## amorphous InGaZnO4 (cooled at 270 K/ps), Ga atom (bonded to 4 O; 3.42 Å from the defect) at an O vacancy holding one H (charge +1; as H on metal; the missing O was bonded to 2 In and 1 Ga; nearest metals Ga at 1.5 Å, In at 2.2 Å, In at 2.7 Å, Ga at 3.5 Å and Ga at 3.6 Å)
r2SCAN results
remark: such values missed their lab check; a learned potential made the glass
C_Q(⁷¹Ga): 11.6 MHz
electric field gradient asymmetry parameter: 0.35